{"compound": "monoclinic AlIn2N2P", "space_group": "Pm", "method": "SCAN+rVV10", "near-Fermi-level density of states (DOS, window half-width ≈ 0.4 eV) [states/eV per atom]": 0.049}
{"compound": "cubic TaMnFeSn intermetallic", "space_group": "F-43m", "system": "(110)-oriented surface, 12.9 Å thick layer", "method": "DFT-r2SCAN", "surface formation energy [J/m^2]": 1.27}
{"compound": "rhombohedral Rb2ScInBr6 (rubidium scandium indium bromide)", "space_group": "R-3", "system": "neutral In self-interstitial, cell size N_atoms = 30", "method": "WC", "net spin magnetic moment per cell [μB]": 1.001, "largest local magnetic moment (spin contribution) [μB]": 0.111}
{"compound": "cubic Hf2Rh6C (hafnium rhodium carbide)", "space_group": "Fm-3m", "system": "neutral O interstitial, cell size N_atoms = 36", "method": "DFT-r2SCAN", "near-Fermi-level density of states (DOS, window half-width ≈ 0.4 eV) [states/eV per atom]": 0.562}
{"compound": "trigonal In4N3P", "space_group": "P3m1", "system": "neutral In monovacancy (site 4 of 4), cell size N_atoms = 32", "method": "DFT-HSE06", "near-Fermi-level density of states (DOS, window half-width ≈ 0.4 eV) [states/eV per atom]": 0.184}
{"compound": "L12 FeNi3", "space_group": "Pm-3m", "system": "Ge-for-Ni substitution, 1-in-24 replacement", "method": "DFT-r2SCAN", "lattice parameter a [Å]": 3.526, "⟨d⟩ from the doped site to its 12 NNs [Å]": 2.522, "ΔV_atom/V_atom [%]": 0.996}
{"compound": "orthorhombic LuAlSi (lutetium aluminum silicide)", "space_group": "Cmcm", "system": "(110)-oriented surface, 14.7 Å thick layer", "method": "MACE-MPA-0 (machine-learned potential)", "surface formation energy [J/m^2]": 1.33}
{"compound": "trigonal As5Ga6Sb", "space_group": "P31m", "system": "Si-for-Ga substitution (site 2 of 3), 1-in-18 replacement", "method": "DFT-r2SCAN", "remark": "doubtful", "substitutional energy [eV]": 1.55}